Calculated properties

K2NiF4-type Ca2SiO4 (I4/mmm) | r2SCAN+rVV10 | calculated width of the largest electronic gap close to E_F 4.893 eV | calculated electronic gap between occupied and empty levels 4.893 eV
Hg2Zn2S3Se (Cm) | HSE06 | shortest interatomic distance 2.330 Å